With r²SCAN, we obtain for TaC [Fm3̄m] (under uniaxial tension along [100], all other stress components relaxed) (remark: past the first instability in r2SCAN) a shortest Ta-C distance (among the unstrained crystal's neighbours, at the highest stress) of 2.19 Å and a longest Ta-C distance (among the unstrained crystal's neighbours, at the highest stress) of 2.57 Å.